cluster of 4 Ru atoms on the bare monoclinic WO<sub>3</sub>(001) surface, lowest form found, unreacted with the surface | GGA-PBEsol (remark: the same calculation in r2SCAN+rVV10 missed its lab check; an atom lies within the surface; the flat form isn't level) | E<sub>detach</sub> (one atom to an isolated adatom): 2.70 eV
Zn_5 cluster on the clean NiAl(110) surface, lowest form found, unreacted with the surface | RPBE (remark: the same calculation in r2SCAN+rVV10 missed its lab check; a larger cell may hold a lower, longer shape; the flat form isn't level) | E<sub>detach</sub> (one atom to an isolated adatom): 0.41 eV
Nb_4 cluster on the bare buckled-dimer Si(100) surface in its p(2×2) cell, lowest form found, unreacted with the surface | rev-vdW-DF2 (remark: the same calculation in r2SCAN+rVV10 missed its lab check; may include a change of the surface itself; an atom lies within the surface; the intact adatom is only metastable; rests on an intact structure that is metastable against reacting with the surface; a cluster fell apart in this method; the flat form isn't level) | E<sub>detach</sub> (one atom to an isolated adatom): 1.14 eV
supported Mn_4 cluster on bare β-phase Si<sub>3</sub>N<sub>4</sub>(0001), lowest form found, unreacted with the surface | GGA-PBEsol (remark: the same calculation in r2SCAN+rVV10 missed its lab check; an atom lies within the surface; its magnetic state differs between methods; the surface is metastable, as it has a lower form; the flat form isn't level) | E<sub>detach</sub> (one atom to an isolated adatom): -0.69 eV